Computed values

| formula | space group | system | method | remark | result |
|---|---|---|---|---|---|
| HZO | No. 7 | substitutional Ga on the Hf site paired with H at an interstitial site, polar orthorhombic phase, Hf and Zr in alternate (001) planes, charge +1, spin 1/2, about C1 symmetry, nucleus: H with 1 O at 0.98 Å and 1 Zr at 2.42 Å, part of the defect, 3.43 Å from the atom with the most spin | HSE06 | a lower, rearranged state exists | principal ¹H hyperfine value (smallest in size) -0.62 MHz; principal ¹H hyperfine value (middle in size) -2.48 MHz; principal ¹H hyperfine value (largest in size) 3.29 MHz |
| ruthenium monosilicide | No. 221 | vacancy-mediated migration of Ge, Ru-site substitutional–vacancy pair, vacancy also on the Ru site | PBEsol on r²SCAN geometries | not checked against measurements; an upper bound; activation energies built on it missed their lab check | migration barrier (in all three dimensions) 3.19 eV; top of the highest hop in which the guest moves (above the lowest guest-vacancy pair) 0.74 eV |
| the reaction (CH3)2NNH2* → CH3N(CH2)NH2* + H* on Ru(0001) precovered with 1.9 (MeCp) per nm² | - | 1.59 nm² cell | r²SCAN+rVV10//rev-vdW-DF2 | the same calculation in rev-vdW-DF2 missed its lab check on clean surfaces' barriers | activation barrier from the adsorbed reactant 0.58 eV |
| orthorhombic Hf₀.₅Zr₀.₅O₂(100)/amorphous SiO₂ stack | - | Hf atom (bonded to 6 O at 1.99 to 2.59 Å and 1 H at 2.03 Å; bonded to the added H; 0.8 Å into the orthorhombic Hf0.5Zr0.5O2 from the interface) at an O vacancy with added 2 H (charge +2; at the interface) in a stack | HSE06 ΔSCF | atoms' shifts narrowly missed their lab check; one small model of the interface; the alloy is an ordered stand-in; the frozen core made Hf's shifts 21% too large in test molecules | core-level Hf 4f binding-energy shift (relative to the mean line inside the orthorhombic Hf0.5Zr0.5O2 without the defect) 0.65 eV |
| ZnInGaO4 | R3m | Na on Zn's site, ordered model, charge -1, no free-carrier scattering, 1e20 defects/cm³ | PBEsol (partly with r²SCAN force constants) + T-matrix and Boltzmann transport | the same calculation in r2SCAN missed its lab check on dopants that give free carriers; the defect's scattering is probably a little low; the change in the bonds probably reaches beyond the atoms calculated; the real, disordered material conducts heat much less well | mean phonon-defect scattering rate from the force-constant change alone (0.5 THz) 0.018 ns⁻¹; mean phonon-defect scattering rate from the force-constant change alone (1 THz) 0.32 ns⁻¹; mean phonon-defect scattering rate from the force-constant change alone (1.5 THz) 2.6 ns⁻¹ |
| the gas-phase ion-pair formation e⁻ + HNMe2 → NMe2⁺ (rearranged) + H⁻ + e⁻ | - | parent molecule: dimethylamine | PBE0-D3(BJ)//ωB97X-D3(BJ) | not checked against measurements | thermochemical threshold energy at 0 K 9.08 eV |
| the reaction CoH(PF3)4* → Co(PF3)4* + H* on Si-terminated CoSi2(111) precovered with 4.0 CH3 per nm² | - | 1.49 nm² cell | optB88-vdW//rev-vdW-DF2 | the same calculation in rev-vdW-DF2 missed its lab check on clean surfaces' barriers; the saddle has no imaginary mode on a rigid slab | activation barrier from the adsorbed reactant 0.28 eV; energy of the transition state relative to the gas-phase reactant -0.55 eV; energy of the transition state less that on the clean surface, both relative to the gas -0.69 eV |
| hexagonal gallium nitride | - | substitutional Cd on the Ga site paired with substitutional Zn on the Ga site, net magnetization 2 μB (q = 0), 1 μB (q = -1) | r2SCAN | depends on the cell's size | mass-weighted displacement ΔQ between the charge states (0/-1) 0.43 amu^½ Å; largest displacement of an atom between the charge states (0/-1) 0.02 Å |
| amorphous oxide of In and Zn in the atomic ratio 5:1 | - | O atom (bonded to 4 In; 3.79 Å from the defect) at an O vacancy (charge 0; the missing O was bonded to 4 In; nearest metals In at 1.9 Å, In at 2.3 Å, In at 2.5 Å, In at 2.7 Å and Zn at 3.1 Å) | r2SCAN | not checked against measurements; a learned potential made the glass; it may ionize in a larger cell; with the core hole its sign may differ | initial-state O 1s binding-energy shift (relative to its element's mean in the defect-free film) -0.07 eV; initial-state O 1s binding-energy shift (relative to the same atom without the defect) -0.04 eV |
| a-SiO₂ with 4.1 surface OH sites per nm² | - | band of the Si-O stretch of O bonded to Ru and Si (the higher in wavenumber of 2 such; one mode per cell) at the reacting site after the step O-H* + O-Ru(C5H5)* → (O)2Ru* + CpH (earlier: RuCp2 binds at O-H and loses Cp as CpH), slab model with a cell area of 1.5 nm² | PBEsol | one small patch, and a learned potential made the glass; the product may have lower forms | mean length of the stretching bonds 1.616 Å |
| HfSiO4 | I41/amd | F on O's site next to Ti on Hf's site, in its lowest form at each charge | r2SCAN | the supercell may bias an open shell's anisotropy; not checked against measurements | slope of the formation energy with tensile biaxial strain in the (001) plane (charge 0) 28 meV/%; slope of the formation energy with tensile strain under uniaxial stress along [100] (charge 0, minimum over orientations) -25 meV/%; slope of the formation energy with tensile strain under uniaxial stress along [100] (charge 0, maximum over orientations) 52 meV/% |
| monoclinic hafnia | No. 14 | substitutional C on the O site paired with substitutional Nb on the Hf site, charge +2, spin 1/2, on the O site with 3 Hf at a mean 2.08 Å, about C1 symmetry, nucleus: Hf with 7 O at 2.04 to 2.29 Å, 3.06 Å from the atom with the most spin | DD-PBE0 on HSE06 geometries | - | net spin on the atom (in its Voronoi cell) 0.006 electrons |